DFT results

- Ba2LuTaO6 (space group Fm-3m): DFT-PBE volume 15.1 Å³ per atom
- LiSb$_2$ (space group Pa$\bar{3}$): PW91 density of states within about 0.4 eV of the Fermi level 0.660 states/eV per atom